Compound & System & Functional & Remark & Result \\
\hline
bare Si0.5Ge0.5(100), with buckled dimers (p(2×2)) & surface Si atom (bonded to 3 Ge, and to C of the adsorbate; 0.4 Å below the adsorbate-free surface's top heavy atom) beside reacted AlMe2(OiPr) (split into C4H10AlO (on Ge and Si) and CH3 (on Si)), coverage 0.82 per nm² & HSE06 ΔSCF on r2SCAN+rVV10 geometries & its lab check passed, but had no case like this; one random arrangement of the alloy; other products may be lower & Si 2p3/2 core-level binding energy (CLBE, from the surface's pre-adsorption vacuum level, aligned to one measured peak) 104.43 eV; binding energy offset of the silicon 2p3/2 photoemission peak from the substrate's own peak 0.21 eV \\
α-cristobalite SiO2(101) with 4.9 single silanols per nm² & Si atom (in a molecule with no bond to the surface; bonded to 3 O and C) of intact adsorbed SiMe(OMe)3, coverage 0.61 per nm² & r2SCAN ΔSCF on r2SCAN+rVV10 geometries & its lab check passed, but had no case like this & Si 2p3/2 core-level binding energy (CLBE, from the surface's pre-adsorption vacuum level, aligned to one measured peak) 108.25 eV; binding energy offset of the silicon 2p3/2 photoemission peak from the substrate's own peak -0.39 eV; initial-state part of BE(Si 2p3/2) − BE(substrate Si 2p3/2) -0.36 eV; final-state relaxation term in BE(Si 2p3/2) − BE(substrate Si 2p3/2) -0.03 eV \\
OH-terminated amorphous HfO$_{2}$ (6.7 OH nm⁻²) & Si atom (bonded to 3 H and N) of intact adsorbed SiH3(NEt2), coverage 0.84 per nm² & r2SCAN ΔSCF on r2SCAN+rVV10 geometries & its lab check passed, but had no case like this; one small patch, and a learned potential made the glass & Si 2p3/2 core-level binding energy (CLBE, from the surface's pre-adsorption vacuum level, aligned to one measured peak) 105.71 eV \\
amorphous Si3N4 with 4.3 NH2 and 4.3 NH per nm² & Si atom (in a molecule with no bond to the surface; bonded to 2 N and 2 C) of intact adsorbed SiMe2(NMe2)2, coverage 0.86 per nm² & r2SCAN ΔSCF on r2SCAN+rVV10 geometries & its lab check passed, but had no case like this; one small patch, and a learned potential made the glass; the surface is metastable, as it has a lower form & Si 2p3/2 core-level binding energy (CLBE, from the surface's pre-adsorption vacuum level, aligned to one measured peak) 105.37 eV; binding energy offset of the silicon 2p3/2 photoemission peak from the substrate's own peak 0.13 eV; initial-state part of BE(Si 2p3/2) − BE(substrate Si 2p3/2) -0.39 eV; final-state relaxation term in BE(Si 2p3/2) − BE(substrate Si 2p3/2) 0.52 eV \\